Computed values

Ag$_{3}$Pt (No. 221), biaxial ε$_{∥}$ = -1%, (111) plane / DFT-HSE06 (remark: without LO-TO splitting) / highest optical phonon frequency at Γ: 180 1/cm
Sn$_{2}$CaSe$_{3}$ (No. 71) / DFT-HSE06 / cell volume per atom: 27.2 A^3/atom
ZrPt2S2Te4 (P3m1), at 1.5 GPa / r²SCAN+rVV10 / unit cell dimension a: 3.829 Å / c-axis length: 16.50 Å / density: 8.367 g/cm3 / ⟨d$_{NN}$⟩: 2.660 Å / minimum first-shell distance around Te: 2.641 Å / longest Te bond length in the first coordination shell: 2.873 Å
In$_{2}$S$_{3}$ (No. 12) / DFT-HSE06 / computed band-gap energy: 1.81 eV; vs experiment: In2S3 (β, I41/amd): band gap 2.0 eV (direct)
Fe2Pd4CuPt (Cmmm) / PBEsol+SOC / density of states within about 0.2 eV of the Fermi energy: 0.695 states/eV per atom / highest spin moment of any atom: 3.204 μB / largest orbital moment magnitude on any atom: 0.097 μB
triclinic CaGe$_{2}$O$_{5}$, biaxial ε$_{∥}$ = -1%, (100) plane / DFT-HSE06 (remark: without LO-TO splitting) / highest optical phonon frequency at Γ: 905 1/cm
zircon-type LuPO$_{4}$ (No. 141), pressure: 8 GPa / DFT-HSE06 / computed minimum direct band gap: 8.410 eV; vs experiment: LuPO4 (I41/amd) at ambient pressure: band gap 8.3 eV
ZnTe (No. 160) / r²SCAN0 / computed minimum direct band gap: 3.248 eV; vs experiment: ZnTe (F-43m): band gap 2.2 eV (approximate)